Compound & Case & Method & Bond length from Ce to the ligand's O [Å] & Shortest bond length from Ce to water [Å] & Longest bond length from Ce to water [Å] \\
\hline
[Ce(H$_{3}$SiO$_{4}$)(H$_{2}$O)$_{7}$]²⁺ in aqueous solution & dodecahedral, doublet, ligand bound by 1 O, protonated at O ×3; ligand, in any protonation state: silicate & B3LYP-D4/C-PCM with no outer waters & 2.302 & 2.582 & 2.639 \\